Calculated properties

[rev-vdW-DF2] the reaction CH3CH2I* → C2H5* + I* on Mo(110) (remark: this method missed its lab check): activation barrier from the adsorbed reactant = 0.25 eV, energy of the transition state relative to the gas-phase reactant = -1.16 eV
[RPBE//rev-vdW-DF2] reaction Ru(C6H6)(chd)* → Ru(cyclo[CH2CHCHCHCHCH])(C6H6)* + H* on Ru(0001) precovered with 10.1 H per nm², 1.59 nm² cell, chd: 1,3-cyclohexadiene (remark: the search may have missed a lower arrangement of the layer; the reactant is unbound in this method, so this means little): activation barrier from the adsorbed reactant = 0.80 eV